HSE run on half-Heusler TiPdSn (space group F-43m) finished: calculated minimum vertical gap between the valence and conduction bands = 1.65 eV
HSE run on HfTeO5 (space group C2/c, No. 15) finished: calculated minimum vertical gap between the valence and conduction bands = 4.14 eV